| formula | case | method | remark | migration energy for exchange with a neighbouring Ru vacancy [eV] |
|---|---|---|---|---|
| Hf_Ru substitutional defect in amorphous Ru$_{70}$Ta$_{30}$ | mean of the per-site values | PBEsol on r²SCAN geometries | not checked against measurements; a learned potential made the glass; only 2 sites gave a value; sites were chosen for an easy hop of the host's atom | 0.17 |